{"formula": "CaPtAl2", "sg": "R3m, no. 160", "xc": "r²SCAN", "plasma energy ħω_p [eV]": 5.33, "√⟨v_F²⟩ [×10⁵ m/s]": 7.80, "λ × ρ0 [×10⁻¹⁶ Ω m²]": 13.9, "smallest intraband plasma frequency [eV]": 4.64, "largest intraband plasma frequency [eV]": 5.65, "resistivity scaling figure of merit ρλ for the best axis [×10⁻¹⁶ Ω m²]": 13.2}